Relaxed structures from a DFT study of these cases:
- interstitial P in VSi2 (P6222)
- a neutral Si vacancy in VSi2 (P6222)
- P trapped at a vacancy of Si in VSi2 (P6222)
- a neutral V vacancy in VSi2 (P6222)
- P trapped at a vacancy of V in VSi2 (P6222)
- P migration by the interstitial mechanism in VSi2 (P6222); on the way P takes a site of Si and pushes that atom out

They can include metastable forms, forms that only their symmetry keeps from distorting, and reference structures, such as a clean host or a free molecule. Many lattices were held, and may come from another functional. Learned potentials proposed many of the starting structures, and made any amorphous part.

A supercell (1 P, 108 Si and 54 V atoms), relaxed in r2SCAN:
163
Lattice="0 0 12.6569 13.5951 0 0 -6.7976 11.7737 0" pbc="T T T"
Si 1.553 0.658 0.767
Si 5.243 11.117 0.766
Si 10.201 3.303 1.03
Si -3.403 8.47 1.03
Si 5.661 0.649 1.054
Si 10.065 0.686 1.069
V 12.438 1.931 1.053
V 3.453 1.991 1.051
V 7.917 1.966 1.055
Si 1.161 3.29 1.05
Si 5.695 3.295 1.053
Si -1.167 4.564 1.052
Si 3.373 4.569 1.054
Si 7.895 4.568 1.052
V -3.399 5.887 1.051
V 1.138 5.888 1.052
V 5.66 5.886 1.051
Si -1.097 7.206 1.052
Si 3.424 7.204 1.054
Si 7.964 7.21 1.052
Si 1.103 8.479 1.053
Si 5.637 8.483 1.05
V -5.64 9.843 1.054
V -1.12 9.807 1.055
V 3.344 9.783 1.051
Si -3.267 11.088 1.069
Si 1.137 11.125 1.054
P -6.798 11.773 2.11
V 6.798 0 3.169
V 11.345 0.036 3.167
Si 4.536 1.271 3.167
Si 9.037 1.288 3.19
Si 2.269 2.651 3.17
Si 6.789 2.652 3.167
Si 11.236 2.714 3.151
V 4.53 3.929 3.168
V 9.053 3.934 3.165
V -0.003 3.986 3.169
Si -2.269 5.227 3.165
Si 2.271 5.206 3.166
Si 6.792 5.194 3.167
Si 9.066 6.546 3.165
Si 0.006 6.579 3.167
Si 4.527 6.567 3.166
V -2.256 7.84 3.165
V 2.268 7.844 3.168
V 6.8 7.787 3.169
Si -4.438 9.059 3.151
Si 0.008 9.121 3.167
Si 4.528 9.123 3.17
Si -2.24 10.486 3.19
Si 2.262 10.502 3.167
V -4.547 11.736 3.166
Si -0.207 1.675 3.452
Si 7.005 10.098 3.454
Si 3.438 0.636 5.272
Si 7.951 0.638 5.282
Si 12.451 0.603 5.343
V 1.162 1.969 5.326
V 5.66 1.96 5.275
V 10.189 1.967 5.285
Si -1.185 3.321 5.308
Si 3.377 3.291 5.276
Si 7.898 3.287 5.277
Si 1.17 4.572 5.284
Si 5.69 4.562 5.277
Si 10.21 4.569 5.277
V -1.134 5.887 5.279
V 3.399 5.887 5.274
V 7.931 5.886 5.279
Si -3.413 7.204 5.277
Si 1.107 7.212 5.277
Si 5.628 7.201 5.284
Si -1.1 8.486 5.277
Si 3.42 8.483 5.276
Si 7.982 8.452 5.309
V -3.392 9.807 5.285
V 1.137 9.813 5.275
V 5.635 9.805 5.326
Si -1.154 11.135 5.282
Si 3.359 11.138 5.272
Si -5.653 11.171 5.344
Si 1.108 0.647 7.412
Si 5.638 0.637 7.382
Si 10.162 0.64 7.388
V -1.134 1.968 7.387
V 3.4 1.963 7.379
V 7.931 1.963 7.383
Si 1.161 3.304 7.396
Si 5.694 3.286 7.382
Si 10.223 3.291 7.387
Si -1.158 4.578 7.4
Si 3.373 4.566 7.384
Si 7.901 4.56 7.386
V -3.399 5.887 7.388
V 1.134 5.893 7.388
V 5.663 5.881 7.388
Si -1.104 7.214 7.386
Si 3.424 7.208 7.384
Si 7.956 7.196 7.4
Si -3.425 8.482 7.387
Si 1.103 8.488 7.382
Si 5.637 8.469 7.397
V -1.134 9.81 7.383
V 3.398 9.81 7.379
V 7.931 9.805 7.387
Si -3.365 11.134 7.388
Si 1.159 11.136 7.382
Si 5.689 11.126 7.412
V 2.271 0.002 9.489
V 6.797 0 9.489
Si 0.007 1.283 9.465
Si 4.543 1.286 9.476
Si 9.058 1.275 9.49
Si 2.281 2.658 9.48
Si 6.799 2.651 9.491
Si 11.325 2.653 9.489
V 0.001 3.926 9.498
V 4.536 3.928 9.489
V 9.063 3.923 9.493
Si -2.267 5.201 9.495
Si 2.267 5.204 9.492
Si 6.799 5.199 9.494
Si -0.002 6.574 9.494
Si 4.53 6.569 9.492
Si 9.065 6.572 9.495
V 2.261 7.845 9.489
V 6.797 7.848 9.497
V -2.266 7.85 9.493
Si -4.528 9.121 9.489
Si -0.002 9.123 9.491
Si 4.516 9.116 9.48
Si -2.261 10.499 9.49
Si 2.254 10.488 9.476
Si 6.791 10.49 9.465
V 4.526 11.771 9.489
Si 12.5 0.69 11.533
Si -5.703 11.084 11.534
Si 3.468 0.635 11.569
Si 7.946 0.646 11.6
V 1.124 1.991 11.55
V 5.665 1.962 11.597
V 10.188 1.966 11.591
Si -1.169 3.296 11.604
Si 3.375 3.299 11.593
Si 7.899 3.29 11.6
Si 1.161 4.57 11.601
Si 5.692 4.565 11.6
Si 10.22 4.568 11.594
V -1.133 5.882 11.601
V 3.399 5.887 11.603
V 7.93 5.891 11.601
Si -3.423 7.205 11.594
Si 1.105 7.208 11.6
Si 5.636 7.203 11.601
Si -1.102 8.483 11.6
Si 3.422 8.475 11.593
Si 7.966 8.479 11.605
V -3.391 9.807 11.592
V 1.132 9.812 11.597
V 5.673 9.783 11.55
Si -1.148 11.127 11.6
Si 3.329 11.139 11.568

A supercell (1 P, 108 Si and 54 V atoms), relaxed in r2SCAN:
163
Lattice="0 0 12.6569 13.5951 0 0 -6.7976 11.7737 0" pbc="T T T"
Si 13.592 0.004 0.011
Si 1.182 3.409 1.036
Si 5.627 8.366 1.042
Si 5.646 0.637 1.056
Si 10.171 0.642 1.066
V -1.085 1.976 1.12
V 3.464 2.003 1.061
V 7.931 1.959 1.06
Si 5.706 3.285 1.057
Si 10.223 3.295 1.059
Si -1.163 4.592 1.087
Si 3.398 4.582 1.055
Si 7.904 4.556 1.059
V -3.396 5.887 1.061
V 1.135 5.901 1.057
V 5.663 5.873 1.055
Si -1.106 7.219 1.059
Si 3.402 7.194 1.055
Si 7.965 7.185 1.081
Si -3.426 8.482 1.06
Si 1.094 8.488 1.058
V -1.131 9.816 1.06
V 3.334 9.77 1.064
V 7.903 9.801 1.07
Si -3.368 11.132 1.063
Si 1.155 11.139 1.057
Si 1.373 1.023 1.337
Si 5.431 10.74 1.341
V 6.799 0.001 3.165
V 11.33 0.04 3.222
P -0.037 1.252 3.215
Si 4.551 1.272 3.176
Si 9.056 1.279 3.169
Si 6.801 2.65 3.169
Si 2.323 2.714 3.19
Si 11.294 2.686 3.178
V 0.002 3.902 3.176
V 4.537 3.932 3.171
V 9.064 3.929 3.169
Si -2.268 5.215 3.176
Si 2.265 5.224 3.166
Si 6.8 5.199 3.168
Si -0.002 6.583 3.168
Si 4.532 6.558 3.168
Si 9.067 6.567 3.174
V 2.265 7.849 3.172
V 6.797 7.836 3.177
V -2.267 7.853 3.167
Si -4.524 9.111 3.168
Si -0.002 9.128 3.169
Si 4.511 9.083 3.203
Si -2.259 10.495 3.168
Si 2.25 10.501 3.175
Si 6.846 10.457 3.233
V -4.527 11.763 3.232
V 1.12 1.957 5.221
Si 3.444 0.649 5.284
Si 7.954 0.639 5.276
Si 12.476 0.636 5.317
V 5.671 1.964 5.279
V 10.197 1.962 5.272
Si -1.174 3.307 5.286
Si 3.391 3.292 5.295
Si 7.902 3.289 5.274
Si 1.162 4.568 5.271
Si 5.697 4.564 5.278
Si 10.219 4.569 5.274
V -1.131 5.888 5.274
V 3.397 5.886 5.28
V 7.929 5.889 5.276
Si -3.425 7.21 5.275
Si 1.102 7.211 5.277
Si 5.633 7.208 5.278
Si -1.105 8.486 5.274
Si 3.41 8.483 5.293
Si 7.959 8.479 5.281
V -3.396 9.812 5.27
V 1.129 9.811 5.279
V 5.657 9.813 5.278
Si -5.682 11.119 5.314
Si -1.155 11.136 5.276
Si 3.354 11.126 5.283
Si 1.116 0.647 7.347
Si 5.643 0.639 7.383
Si 10.152 0.647 7.369
V 3.401 1.961 7.385
V 7.925 1.965 7.379
V 12.455 1.968 7.376
Si 1.159 3.286 7.367
Si 5.693 3.289 7.385
Si 10.209 3.292 7.369
Si -1.164 4.57 7.384
Si 3.369 4.564 7.385
Si 7.9 4.564 7.382
V -3.399 5.888 7.38
V 1.131 5.883 7.381
V 5.666 5.888 7.384
Si -1.102 7.211 7.381
Si 3.427 7.209 7.386
Si 7.963 7.208 7.383
Si -3.412 8.483 7.368
Si 1.104 8.485 7.386
Si 5.635 8.482 7.38
V -5.658 9.809 7.382
V -1.126 9.809 7.379
V 3.396 9.812 7.388
Si -3.352 11.128 7.367
Si 1.157 11.135 7.384
Si 5.684 11.133 7.363
V 2.292 0.023 9.43
Si 0.046 1.288 9.425
Si 6.754 10.488 9.433
V 4.506 11.754 9.434
V 6.798 0.001 9.494
Si 4.54 1.28 9.49
Si 9.05 1.274 9.482
Si 6.796 2.649 9.49
Si 2.269 2.662 9.488
Si 11.311 2.688 9.458
V -0.001 3.932 9.481
V 4.53 3.924 9.49
V 9.063 3.927 9.489
Si -2.265 5.215 9.492
Si 2.268 5.207 9.482
Si 6.797 5.197 9.491
Si 0.002 6.577 9.49
Si 4.529 6.568 9.483
Si 9.064 6.56 9.491
V -2.264 7.848 9.487
V 6.799 7.843 9.483
V 2.268 7.85 9.491
Si -4.512 9.089 9.46
Si 0.003 9.127 9.49
Si 4.527 9.114 9.492
Si -2.251 10.502 9.481
Si 2.258 10.496 9.493
Si 12.233 1.012 11.317
Si -5.429 10.775 11.32
Si 3.43 0.644 11.598
Si 7.952 0.638 11.601
V 1.103 1.979 11.595
V 5.669 1.959 11.598
V 10.138 2.001 11.6
Si 3.371 3.293 11.596
Si 7.895 3.285 11.601
Si -1.168 3.394 11.625
Si 1.164 4.593 11.574
Si 5.691 4.556 11.599
Si 10.204 4.579 11.604
V -1.135 5.898 11.605
V 3.399 5.887 11.595
V 7.934 5.875 11.603
Si -3.404 7.196 11.603
Si 1.106 7.219 11.6
Si 5.633 7.183 11.576
Si 7.97 8.381 11.617
Si -1.095 8.489 11.601
Si 3.427 8.481 11.598
V -3.337 9.774 11.597
V 1.131 9.815 11.6
V 5.693 9.797 11.598
Si -1.153 11.137 11.601
Si 3.37 11.133 11.601

A supercell (1 P, 108 Si and 54 V atoms), relaxed in r2SCAN:
163
Lattice="0 0 12.6569 13.5951 0 0 -6.7976 11.7737 0" pbc="T T T"
Si 1.281 0.598 0.885
Si 10.068 3.329 0.897
Si 5.652 0.641 1.05
V 3.412 1.964 1.043
V 7.913 1.961 1.042
Si 5.675 3.283 1.049
Si 7.847 4.581 1.043
V 5.647 5.885 1.049
V 10.179 5.892 1.037
Si 7.953 7.214 1.048
Si -3.423 8.482 1.049
V -5.649 9.807 1.04
Si -3.315 11.113 1.049
Si 5.689 11.09 1.029
Si 10.182 0.649 1.061
V -1.104 1.945 1.104
Si 1.151 3.293 1.057
Si -1.177 4.577 1.057
Si 3.363 4.562 1.05
V 1.123 5.887 1.061
Si -1.103 7.223 1.055
Si 3.42 7.209 1.056
Si 1.109 8.492 1.058
Si 5.632 8.469 1.052
V -1.119 9.815 1.051
V 3.406 9.814 1.06
Si 1.17 11.141 1.05
P 0.22 0.88 2.837
Si 11.066 2.929 2.889
V 6.808 0.005 3.165
V 11.383 0.003 3.176
Si 4.535 1.273 3.155
Si 9.047 1.272 3.163
Si 2.287 2.686 3.151
Si 6.788 2.654 3.156
V 4.521 3.924 3.164
V -0.028 3.977 3.183
V 9.014 3.974 3.152
Si 2.266 5.22 3.162
Si 6.773 5.214 3.165
Si -2.274 5.319 3.173
Si 0.005 6.6 3.171
Si 4.521 6.565 3.164
Si 9.048 6.584 3.157
V 6.794 7.822 3.164
V -2.265 7.869 3.167
V 2.267 7.853 3.168
Si -4.515 9.109 3.158
Si 0.01 9.137 3.164
Si 4.523 9.099 3.17
Si 6.801 10.344 3.175
Si -2.244 10.486 3.168
Si 2.27 10.494 3.157
V -4.516 11.736 3.15
Si -1.055 1.968 4.111
V 1.095 1.924 5.206
V 10.263 1.976 5.242
Si 3.43 0.633 5.264
Si 7.965 0.646 5.277
V 5.662 1.961 5.266
Si 3.372 3.279 5.275
Si 7.891 3.286 5.27
Si 1.181 4.585 5.276
Si 5.684 4.555 5.275
Si 10.157 4.613 5.266
V -1.141 5.938 5.288
V 3.394 5.88 5.278
V 7.921 5.888 5.274
Si -3.429 7.228 5.28
Si 1.108 7.225 5.284
Si 5.635 7.188 5.273
Si -1.104 8.512 5.273
Si 3.426 8.475 5.285
Si 7.959 8.467 5.279
V -3.392 9.809 5.272
V 1.14 9.821 5.275
V 5.671 9.766 5.288
Si -5.643 11.076 5.284
Si -1.154 11.145 5.275
Si 3.35 11.111 5.271
Si 12.491 0.348 5.573
Si -1.23 3.59 5.556
Si 1.099 0.634 7.381
Si 5.64 0.643 7.38
Si 10.184 0.642 7.386
V -1.135 1.966 7.42
V 3.389 1.958 7.376
V 7.941 1.966 7.377
Si 1.141 3.276 7.38
Si 5.688 3.28 7.379
Si 10.23 3.294 7.386
Si 3.361 4.554 7.386
Si 7.898 4.56 7.382
V -3.396 5.9 7.395
V 1.14 5.9 7.397
V 5.656 5.873 7.387
Si 3.417 7.199 7.392
Si 7.96 7.204 7.387
Si -1.095 7.263 7.393
Si 5.626 8.434 7.393
Si -3.428 8.494 7.386
Si 1.115 8.501 7.391
V -1.126 9.825 7.386
V 3.391 9.798 7.399
V 7.928 9.796 7.397
Si -3.368 11.139 7.38
Si 1.169 11.142 7.387
Si -1.127 4.707 7.535
Si 5.667 10.986 7.538
V 6.798 0.005 9.489
V 11.324 0.002 9.522
Si 0 1.266 9.497
Si 4.532 1.28 9.482
Si 9.061 1.277 9.486
Si 2.268 2.647 9.484
Si 6.796 2.644 9.482
Si 11.334 2.659 9.5
V 0.007 3.923 9.524
V 4.53 3.918 9.487
V 9.061 3.929 9.49
Si -2.289 5.224 9.527
Si 2.263 5.193 9.499
Si 6.794 5.195 9.491
Si 0.003 6.588 9.509
Si 4.528 6.562 9.496
Si 9.057 6.58 9.492
V 2.265 7.849 9.501
V 6.798 7.84 9.499
V -2.266 7.858 9.499
Si -4.524 9.118 9.492
Si 0.002 9.136 9.497
Si 4.528 9.109 9.506
Si -2.264 10.503 9.49
Si 2.269 10.504 9.5
Si 6.825 10.472 9.527
V -4.529 11.769 9.486
Si 3.44 0.634 11.585
Si 7.963 0.638 11.595
Si 12.498 0.643 11.614
V 1.136 1.969 11.582
V 5.664 1.962 11.595
V 10.195 1.952 11.579
Si -1.161 3.275 11.622
Si 3.365 3.287 11.595
Si 7.888 3.288 11.586
Si 1.162 4.57 11.612
Si 5.681 4.563 11.597
Si 10.219 4.596 11.567
V -1.134 5.888 11.61
V 3.395 5.888 11.605
V 7.924 5.89 11.593
Si -3.429 7.221 11.601
Si 1.109 7.213 11.612
Si 5.632 7.206 11.6
Si -1.101 8.49 11.602
Si 3.423 8.486 11.611
Si 7.961 8.475 11.601
V -3.392 9.807 11.594
V 1.137 9.81 11.605
V 5.669 9.803 11.601
Si -5.684 11.095 11.562
Si -1.151 11.134 11.597
Si 3.369 11.132 11.614

A supercell (1 P, 108 Si and 54 V atoms), relaxed in r2SCAN:
163
Lattice="0 0 12.6569 13.5951 0 0 -6.7976 11.7737 0" pbc="T T T"
Si 5.632 11.324 0.809
Si -3.32 8.463 0.943
Si 10.121 0.664 1.046
V 7.919 1.961 1.047
Si 1.18 3.303 1.044
Si 10.22 3.294 1.042
Si 7.902 4.551 1.044
V -3.381 5.88 1.038
V 5.671 5.887 1.049
Si -1.064 7.199 1.041
Si 7.986 7.192 1.05
Si 5.624 8.399 0.951
V -1.115 9.812 1.048
Si 1.157 11.13 1.048
Si 1.124 0.643 1.066
Si 5.639 0.634 1.05
V -1.122 1.982 1.087
V 3.4 1.962 1.054
Si 5.694 3.279 1.055
Si -1.149 4.567 1.056
Si 3.377 4.56 1.053
V 1.141 5.885 1.053
Si 3.414 7.2 1.056
Si 1.117 8.492 1.052
V 3.43 9.813 1.078
V 7.911 9.813 1.129
Si -3.37 11.13 1.063
Si 5.919 10.112 2.611
Si -4.28 8.815 3.007
V 11.292 0.096 3.144
V 2.301 0.104 3.186
P 0 1.264 3.162
Si 4.551 1.29 3.162
Si 9.043 1.288 3.167
Si 6.797 2.639 3.164
Si 2.304 2.683 3.16
Si 11.29 2.679 3.167
V 0 3.87 3.165
V 4.535 3.915 3.167
V 9.06 3.911 3.163
Si -2.252 5.185 3.162
Si 2.255 5.189 3.166
Si 6.797 5.172 3.165
Si 9.068 6.444 3.168
Si 0.002 6.543 3.164
Si 4.527 6.458 3.162
V -2.219 7.794 3.153
V 2.224 7.8 3.176
V 6.799 7.804 3.166
Si 0 9.112 3.164
Si -2.249 10.517 3.161
Si 2.246 10.517 3.165
V -0.001 11.768 3.165
Si 4.289 8.847 3.293
Si 7.736 10.078 3.764
V 1.121 1.984 5.24
V -3.443 9.812 5.243
V 5.69 9.813 5.203
Si 7.954 0.634 5.279
Si 12.466 0.645 5.263
Si 3.472 0.667 5.283
V 5.675 1.96 5.282
V 10.194 1.962 5.275
Si -1.18 3.303 5.283
Si 3.376 3.295 5.287
Si 7.902 3.278 5.274
Si 1.149 4.569 5.272
Si 5.692 4.551 5.286
Si 10.218 4.557 5.277
V -1.14 5.885 5.276
V 3.382 5.882 5.289
V 7.925 5.882 5.282
Si -3.411 7.197 5.272
Si 1.069 7.202 5.287
Si 5.609 7.191 5.28
Si -1.116 8.492 5.276
V 1.117 9.811 5.278
Si -1.16 11.129 5.279
Si 3.367 11.13 5.267
Si 7.971 8.376 5.397
Si 3.335 8.465 5.373
Si -5.643 11.339 5.533
Si 5.637 0.637 7.389
Si 10.166 0.638 7.375
V -1.134 1.965 7.378
V 3.406 1.972 7.397
V 7.927 1.96 7.384
Si 1.164 3.316 7.379
Si 5.69 3.282 7.391
Si 10.219 3.284 7.38
Si 7.898 4.548 7.384
Si -1.165 4.566 7.386
Si 3.372 4.562 7.391
V 1.132 5.887 7.39
V 5.661 5.884 7.391
V 10.191 5.885 7.384
Si -1.109 7.212 7.383
Si 3.431 7.194 7.414
Si 7.946 7.16 7.44
Si -3.432 8.492 7.383
Si 1.099 8.489 7.393
Si 5.642 8.499 7.372
V -5.658 9.814 7.42
V -1.137 9.811 7.385
V 3.399 9.817 7.396
Si -3.375 11.136 7.39
Si 1.161 11.133 7.386
Si 5.699 11.133 7.374
Si 1.125 0.757 7.493
V 2.27 0.005 9.514
V 11.326 0.006 9.474
Si -0.002 1.308 9.496
Si 4.531 1.272 9.499
Si 9.064 1.272 9.487
Si 6.798 2.643 9.493
Si 2.269 2.664 9.504
Si 11.326 2.664 9.482
V 0 3.936 9.493
V 4.531 3.923 9.497
V 9.064 3.922 9.49
Si -2.265 5.205 9.488
Si 2.266 5.207 9.497
Si 6.798 5.191 9.494
Si 0 6.58 9.492
Si 4.53 6.569 9.492
Si 9.066 6.567 9.496
V -2.265 7.851 9.489
V 2.265 7.851 9.496
V 6.798 7.853 9.495
Si -4.534 9.12 9.5
Si 0 9.13 9.492
Si 4.534 9.121 9.485
Si -2.265 10.499 9.492
Si 2.265 10.498 9.492
Si 6.798 10.513 9.493
V 0 11.772 9.493
Si 12.471 0.748 11.502
Si 3.428 0.639 11.612
Si 7.956 0.638 11.596
V 1.134 1.964 11.609
V 5.667 1.962 11.602
V 10.19 1.971 11.588
Si -1.164 3.313 11.607
Si 3.377 3.285 11.607
Si 7.905 3.283 11.596
Si 1.164 4.567 11.599
Si 5.696 4.552 11.604
Si 10.223 4.561 11.595
V -1.131 5.886 11.595
V 3.404 5.885 11.602
V 7.934 5.885 11.596
Si -3.429 7.19 11.57
Si 1.111 7.211 11.602
Si 5.648 7.169 11.557
Si -1.099 8.489 11.591
Si 3.432 8.492 11.602
Si 7.954 8.5 11.616
V -3.398 9.818 11.587
V 1.136 9.811 11.599
V 5.657 9.815 11.568
Si -5.699 11.132 11.614
Si -1.161 11.134 11.599
Si 3.373 11.137 11.595

A supercell (1 P, 108 Si and 54 V atoms), relaxed in r2SCAN:
163
Lattice="0 0 12.6569 13.5951 0 0 -6.7976 11.7737 0" pbc="T T T"
P 0.653 3.353 0.742
Si 3.816 4.608 0.781
Si 5.665 0.619 1.033
V 12.445 1.971 1.036
V 1.08 5.843 1.023
V 5.725 5.92 1.048
Si -1.131 7.234 1.028
Si 3.422 7.217 1.045
Si 1.097 8.489 1.049
V 3.406 9.815 1.048
Si 1.125 0.612 1.064
Si 10.169 0.635 1.051
V 3.457 1.966 1.051
V 7.947 1.959 1.054
Si 5.795 3.24 1.069
Si 10.197 3.279 1.051
Si -1.292 4.635 1.051
Si 7.925 4.575 1.053
V 10.171 5.898 1.053
Si 7.959 7.223 1.053
Si -3.435 8.494 1.051
Si 5.638 8.497 1.053
V -1.128 9.81 1.05
V 7.926 9.813 1.053
Si -3.356 11.129 1.054
Si 1.173 11.132 1.052
Si 5.693 11.138 1.056
Si 2.234 3.858 2.068
Si -0.082 6.625 3.147
Si 4.634 1.203 3.156
Si -0.002 1.268 3.179
Si 9.075 1.27 3.166
Si 6.826 2.638 3.189
Si 11.329 2.648 3.162
V -0.003 3.945 3.153
V 4.532 3.891 3.171
V 9.066 3.924 3.166
Si -2.294 5.213 3.187
Si 6.802 5.196 3.168
Si 4.537 6.576 3.165
Si 9.054 6.577 3.168
V -2.275 7.854 3.163
V 2.262 7.906 3.165
V 6.795 7.854 3.169
Si -4.535 9.115 3.169
Si 0 9.143 3.164
Si 4.535 9.132 3.165
Si -2.257 10.464 3.168
Si 2.274 10.499 3.166
Si 6.794 10.49 3.168
V -4.521 11.693 3.179
V 0.016 11.759 3.167
V 4.535 11.769 3.167
Si 2.1 5.573 3.415
Si 2.473 2.226 3.463
Si 3.454 0.599 5.317
Si 7.965 0.637 5.277
Si 12.482 0.631 5.279
V 1.103 1.944 5.342
V 5.674 1.957 5.287
V 10.2 1.964 5.275
Si -1.172 3.288 5.27
Si 3.406 3.319 5.338
Si 7.912 3.285 5.281
Si 1.121 4.528 5.323
Si 5.706 4.559 5.273
Si 10.218 4.563 5.279
V -1.14 5.892 5.282
V 3.427 5.893 5.324
V 7.927 5.886 5.276
Si -3.43 7.212 5.275
Si 1.083 7.238 5.297
Si 5.642 7.216 5.274
Si -1.117 8.491 5.276
Si 3.433 8.495 5.281
Si 7.955 8.486 5.278
V -3.396 9.809 5.283
V 1.132 9.812 5.279
V 5.663 9.811 5.275
Si -5.702 11.124 5.292
Si -1.144 11.127 5.279
Si 3.373 11.137 5.275
Si 1.103 0.618 7.406
Si 5.637 0.632 7.389
Si 10.166 0.638 7.382
V -1.132 1.961 7.379
V 3.398 1.956 7.391
V 7.929 1.962 7.383
Si 1.159 3.283 7.41
Si 5.697 3.285 7.388
Si 10.22 3.289 7.377
Si -1.169 4.565 7.384
Si 3.377 4.569 7.406
Si 7.902 4.562 7.38
V -3.401 5.888 7.381
V 1.131 5.893 7.379
V 5.664 5.888 7.377
Si -1.109 7.216 7.384
Si 3.426 7.229 7.393
Si 7.959 7.21 7.382
Si -3.429 8.483 7.387
Si 1.106 8.499 7.394
Si 5.638 8.491 7.384
V -1.134 9.81 7.388
V 3.399 9.817 7.386
V 7.928 9.805 7.391
Si -3.375 11.119 7.405
Si 1.161 11.137 7.385
Si 5.689 11.133 7.387
Si 2.276 5.215 9.449
V 2.267 0.001 9.503
V 6.798 0.001 9.493
V 11.327 0 9.491
Si -0.011 1.277 9.493
Si 4.534 1.272 9.493
Si 9.058 1.273 9.489
Si 2.255 2.638 9.475
Si 6.801 2.65 9.489
Si 11.307 2.632 9.463
V -0.01 3.926 9.488
V 4.535 3.928 9.491
V 9.06 3.925 9.484
Si -2.276 5.2 9.484
Si 6.807 5.211 9.476
Si -0.004 6.577 9.481
Si 4.549 6.588 9.477
Si 9.062 6.577 9.488
V -2.266 7.848 9.493
V 2.267 7.853 9.493
V 6.801 7.856 9.488
Si -4.53 9.126 9.495
Si 0 9.127 9.492
Si 4.534 9.133 9.492
Si -2.263 10.496 9.496
Si 2.265 10.5 9.493
Si 6.796 10.5 9.495
Si 3.366 3.243 11.542
Si -1.246 3.312 11.537
Si 1.175 4.623 11.505
V 3.386 5.918 11.542
Si 3.435 0.627 11.608
Si 7.961 0.636 11.6
Si 12.485 0.635 11.598
V 1.129 1.962 11.605
V 5.672 1.959 11.593
V 10.192 1.967 11.594
Si 7.912 3.28 11.598
Si 5.732 4.561 11.569
Si 10.192 4.584 11.597
V -1.15 5.902 11.58
V 7.928 5.891 11.595
Si -3.435 7.222 11.598
Si 1.092 7.229 11.597
Si 5.641 7.228 11.591
Si -1.113 8.498 11.592
Si 3.425 8.498 11.599
Si 7.955 8.495 11.599
V -3.399 9.816 11.599
V 1.133 9.809 11.6
V 5.663 9.819 11.605
Si -5.692 11.134 11.604
Si -1.156 11.131 11.595
Si 3.372 11.138 11.599
